Computed values

Formula & Case & Method & Remark & Result \\
\hline
Si40O70 model of amorphous SiOₓ with x = 1.75 & one He atom, at one cell's bottleneck, in a ring of 8 Si and 7 O atoms, centred 2.25 Å from the nearest atom of the undisturbed glass, closest contact He to O 2.35 Å & r2SCAN+rVV10 & not checked against measurements; the glass is a bond-switching model & energy barrier for permeation from the gas phase to the highest saddle point on the most favourable path through the glass 0.22 eV; energy barrier for diffusion along the easiest path through the glass (highest point minus lowest-energy site) 0.26 eV; ZPE correction to the activation energy of permeation 0.05 eV \\
a-GeSe & one Ar atom & r2SCAN+rVV10 & not checked against measurements; a learned potential made the glass; in some cells the top is approximate, as no saddle converged, or what the saddle joins is unconfirmed, or the barrier is only a lower bound for its path, or a lower path may be missing & 5-cell median of the bottleneck energy on the easiest permeation path through the glass, relative to the permeant in vacuum 1.53 eV; zero-point-corrected permeation barrier (maximum along the most favorable pathway through the glass, referenced to the isolated gas-phase species, median of 5 simulation cells) 1.56 eV; diffusion energy barrier ΔE_diff (top of the easiest pathway through the glass, with the lowest-energy site as zero), median value for 5 cells 1.53 eV; median ZPE-corrected diffusion barrier over 5 cells, from the most stable site to the highest point of the easiest path through the amorphous network 1.52 eV \\
a-MgAl2O4 & one N2 molecule, at one cell's bottleneck, in a ring of 3 Al, 2 Mg and 5 O atoms, centred 1.63 Å from the nearest atom of the undisturbed glass, closest contact N to O 2.28 Å & r2SCAN+rVV10 & not checked against measurements; a learned potential made the glass; bonds of the glass change; a lower path may be missing & energy barrier for permeation from the gas phase to the highest saddle point on the most favourable path through the glass 4.78 eV; ZPE correction to the activation energy of permeation 0.07 eV \\
a-Y2O3 & one H2 molecule, at one cell's bottleneck, in a ring of 4 Y and 4 O atoms, centred 1 Å from the nearest atom of the undisturbed glass, closest contact H to O 1.61 Å & r2SCAN+rVV10 & not checked against measurements; a learned potential made the glass; bonds of the glass change; for the intact gas, which may also react with the glass & energy barrier for permeation from the gas phase to the highest saddle point on the most favourable path through the glass 1.53 eV; energy barrier for diffusion along the easiest path through the glass (highest point minus lowest-energy site) 1.30 eV; ZPE correction to the activation energy of permeation 0.18 eV \\
Si22C22O33H66 supercell representing low-k OSG (SiCOH) with one terminal methyl per Si & one Kr atom, bottleneck geometry for a single cell: centre to nearest atom of the empty glass 1.75 Å, shortest guest–glass separation Kr···H 2.79 Å & PBE0-D3(BJ) on r2SCAN+rVV10 geometries & not checked against measurements; the glass is a bond-switching model; the barrier is only a lower bound for its path; one of the path's saddles is unconfirmed, so the barrier may be too low & energy barrier for permeation from the gas phase to the highest saddle point on the most favourable path through the glass 0.29 eV; energy barrier for diffusion along the easiest path through the glass (highest point minus lowest-energy site) 0.44 eV \\
amorphous GeS2 & one Cl2 molecule, at one cell's bottleneck, centred 2.29 Å from the nearest atom of the undisturbed glass, closest contact Cl to S 2.82 Å & PBE0-D3(BJ) on r2SCAN+rVV10 geometries & not checked against measurements; a learned potential made the glass; for the intact gas, which may also react with the glass & energy barrier for permeation from the gas phase to the highest saddle point on the most favourable path through the glass 0.95 eV; energy barrier for diffusion along the easiest path through the glass (highest point minus lowest-energy site) 1.46 eV \\
a-La2Si2O7 & one N2 molecule, bottleneck geometry for a single cell: centre to nearest atom of the empty glass 1.68 Å, shortest guest–glass separation N···O 2.44 Å & r2SCAN on r2SCAN+rVV10 geometries & not checked against measurements; a learned potential made the glass; bonds of the glass change; what the saddle joins is unconfirmed; the barrier is only a lower bound for its path; one of the path's saddles is unconfirmed, so the barrier may be too low & energy barrier for permeation from the gas phase to the highest saddle point on the most favourable path through the glass 2.52 eV; energy barrier for diffusion along the easiest path through the glass (highest point minus lowest-energy site) 1.84 eV \\
a-InGaZnO4 & one Ne atom, at one cell's bottleneck, in a ring of 1 Ga, 1 In, 2 Zn and 4 O atoms, centred 1.48 Å from the nearest atom of the undisturbed glass, closest contact Ne to O 2.21 Å & rev-vdW-DF2 on r2SCAN+rVV10 geometries & not checked against measurements; a learned potential made the glass; bonds of the glass change & energy barrier for permeation from the gas phase to the highest saddle point on the most favourable path through the glass 2.61 eV; energy barrier for diffusion along the easiest path through the glass (highest point minus lowest-energy site) 2.39 eV \\
a-Nb2O5 & one triplet O2 molecule & r2SCAN+rVV10 & not checked against measurements; a learned potential made the glass; the search can miss sites where the gas takes an electron or reacts; in some cells what the saddle joins is unconfirmed, or the top is approximate, as no saddle converged, or a lower path may be missing & 5-cell median of the bottleneck energy on the easiest permeation path through the glass, relative to the permeant in vacuum 1.43 eV; zero-point-corrected permeation barrier (maximum along the most favorable pathway through the glass, referenced to the isolated gas-phase species, median of 5 simulation cells) 1.50 eV \\
a-GeSe2 & one Ne atom, bottleneck geometry for a single cell: centre to nearest atom of the empty glass 2.06 Å, shortest guest–glass separation Ne···Se 2.75 Å & r2SCAN+rVV10 & not checked against measurements; a learned potential made the glass; the top is approximate, as no saddle converged & energy barrier for permeation from the gas phase to the highest saddle point on the most favourable path through the glass 0.47 eV; energy barrier for diffusion along the easiest path through the glass (highest point minus lowest-energy site) 0.61 eV; ZPE correction to the activation energy of permeation 0.02 eV \\
FSG (SiOF) with 7 at.% F (modeled as Si36F8O68) & one NH3 molecule, at one cell's bottleneck, in a ring of 10 Si and 10 O atoms, centred 2.28 Å from the nearest atom of the undisturbed glass, closest contact H to O 2.07 Å & r2SCAN on r2SCAN+rVV10 geometries & not checked against measurements; the glass is a bond-switching model & energy barrier for permeation from the gas phase to the highest saddle point on the most favourable path through the glass 0.33 eV; energy barrier for diffusion along the easiest path through the glass (highest point minus lowest-energy site) 0.74 eV \\
a-TiSi2O6 & one NH3 molecule, at one cell's bottleneck, in a ring of 3 Ti, 3 Si and 6 O atoms, centred 1.84 Å from the nearest atom of the undisturbed glass, closest contact H to O 2.00 Å & r2SCAN on r2SCAN+rVV10 geometries & not checked against measurements; a learned potential made the glass & energy barrier for permeation from the gas phase to the highest saddle point on the most favourable path through the glass 0.56 eV; energy barrier for diffusion along the easiest path through the glass (highest point minus lowest-energy site) 1.39 eV \\
a-Y2Si2O7 & one Ar atom & r2SCAN on r2SCAN+rVV10 geometries & not checked against measurements; a learned potential made the glass; in some cells one of the path's saddles is unconfirmed, so the barrier may be too low, or a lower path may be missing & 5-cell median of the bottleneck energy on the easiest permeation path through the glass, relative to the permeant in vacuum 4.06 eV; diffusion energy barrier ΔE_diff (top of the easiest pathway through the glass, with the lowest-energy site as zero), median value for 5 cells 3.15 eV \\
amorphous Sc2O3 & one N2 molecule, at one cell's bottleneck, in a ring of 4 Sc and 4 O atoms, centred 1.6 Å from the nearest atom of the undisturbed glass, closest contact N to O 2.10 Å & PBE0-D3(BJ) on r2SCAN+rVV10 geometries & not checked against measurements; a learned potential made the glass; bonds of the glass change; for the intact gas, which may also react with the glass; a lower path may be missing & energy barrier for permeation from the gas phase to the highest saddle point on the most favourable path through the glass 5.68 eV; energy barrier for diffusion along the easiest path through the glass (highest point minus lowest-energy site) 3.26 eV \\
amorphous GeO2 & one Ar atom, at one cell's bottleneck, in a ring of 8 Ge and 8 O atoms, centred 2.09 Å from the nearest atom of the undisturbed glass, closest contact Ar to O 2.60 Å & PBE0-D3(BJ) on r2SCAN+rVV10 geometries & not checked against measurements; a learned potential made the glass & energy barrier for permeation from the gas phase to the highest saddle point on the most favourable path through the glass 1.08 eV; energy barrier for diffusion along the easiest path through the glass (highest point minus lowest-energy site) 1.30 eV \\
a-Al2SiO5 & one Kr atom, at one cell's bottleneck, in a ring of 3 Al, 4 Si and 7 O atoms, centred 0.95 Å from the nearest atom of the undisturbed glass, closest contact Kr to Al 2.56 Å & PBE0-D3(BJ) on r2SCAN+rVV10 geometries & not checked against measurements; a learned potential made the glass; bonds of the glass change & energy barrier for permeation from the gas phase to the highest saddle point on the most favourable path through the glass 3.12 eV; energy barrier for diffusion along the easiest path through the glass (highest point minus lowest-energy site) 3.31 eV \\